First-principles data

Calculations on CuPaS3 (Cmcm) with r²SCAN yield a r2SCAN gap without the coupling of 0.23 eV. Calculations on ZrBr4 (C2/c) with r²SCAN yield a r2SCAN gap without the coupling of 2.92 eV. With r²SCAN, we obtain for C7H4Ag2O6S (P-1) a r2SCAN gap without the coupling of 3.05 eV. Calculations on Na3Cu3As2 (R-3m) with r²SCAN yield a r2SCAN gap without the coupling of 0.45 eV. With r²SCAN, we obtain for LiHgGaF6 (P-31c) a r2SCAN gap without the coupling of 3.34 eV. Calculations on Sr2CeThP4 (P2/m) with r²SCAN yield a r2SCAN gap without the coupling of 0.78 eV. With r²SCAN, we obtain for scheelite-type silver(I) perrhenate a r2SCAN gap without the coupling of 2.45 eV. Calculations on K2TiS3 (C2/c) with r²SCAN yield a r2SCAN gap without the coupling of 1.44 eV. With r²SCAN, we obtain for C6H10Cl2N2O (P-1) a r2SCAN gap without the coupling of 3.79 eV. Calculations on C16H14 (C2/c) with r²SCAN yield a r2SCAN gap without the coupling of 5.15 eV. With r²SCAN, we obtain for CaZnTi2O6 (C2/c) a r2SCAN gap without the coupling of 3.87 eV. With r²SCAN, we obtain for NaAgS2O3·H2O (Pc) a r2SCAN gap without the coupling of 2.38 eV. As measured, LiTaO3 (R3c) has a band gap of 4.8 eV. With r²SCAN, we obtain for ilmenite-type lithium metatantalate a r2SCAN gap without the coupling of 5.00 eV. Calculations on La3Y13O24 (C2) with r²SCAN yield a r2SCAN gap without the coupling of 4.19 eV. Calculations on RaGa2GeS6 (P1) with r²SCAN yield a r2SCAN gap without the coupling of 3.22 eV. Calculations on In2SnS4 (Cmcm) with r²SCAN yield a r2SCAN gap without the coupling of 0.33 eV. With r²SCAN, we obtain for YScSe3 (C2/m) a r2SCAN gap without the coupling of 1.00 eV. Calculations on SrCaZnAsP (Cmc21) with r²SCAN yield a r2SCAN gap without the coupling of 1.12 eV. With r²SCAN, we obtain for La2AcGaN4 (Cmcm) a r2SCAN gap without the coupling of 0.66 eV. Calculations on BaInGaF6 (P3m1) with r²SCAN yield a r2SCAN gap without the coupling of 4.15 eV. With r²SCAN, we obtain for PbIn2I2Br2 (C2/m) a r2SCAN gap without the coupling of 1.69 eV. With r²SCAN, we obtain for Rb5AuO2Se (P4/mmm) a r2SCAN gap without the coupling of 1.48 eV. Calculations on CuInCl4 (I-4) with r²SCAN yield a r2SCAN gap without the coupling of 1.48 eV. Calculations on KSrScSi2O7 (P21/c) with r²SCAN yield a r2SCAN gap without the coupling of 5.66 eV. With r²SCAN, we obtain for TlZnInCl4 (P21/m) a r2SCAN gap without the coupling of 3.40 eV. Calculations on thermessaite (K2Al(SO4)F3) with r²SCAN yield a r2SCAN gap without the coupling of 6.83 eV. With r²SCAN, we obtain for ZrSnS4 (Pmn21) a r2SCAN gap without the coupling of 0.43 eV. With r²SCAN, we obtain for Y3Ag4ScS8 (R-3m) a r2SCAN gap without the coupling of 1.92 eV. With r²SCAN, we obtain for Rb2PdPt2S4 (Fmmm) a r2SCAN gap without the coupling of 1.01 eV. Calculations on AcAlH6 (R-3m) with r²SCAN yield a r2SCAN gap without the coupling of 3.11 eV. Calculations on C9H24Ga2N2 (P2/c) with r²SCAN yield a r2SCAN gap without the coupling of 5.27 eV. Calculations on Cs2NaRh3F12 (R-3m) with r²SCAN yield a r2SCAN gap without the coupling of 1.54 eV.